Calculated properties

## Mo3Si [Pm-3n], free-standing 0.74 nm thick (111) film, 11 atomic layers, both faces Si-terminated
r2SCAN results
N(E_F): 0.792 states/(eV atom)

## platinum dialuminide [Fm-3m], freestanding NW (wire axis ∥ [100], D = 0.82 nm), 18 atoms per unit cell, composition Al12Pt6
PBEsol on rescaled r²SCAN geometries results
N(E_F): 0.354 states/(eV atom)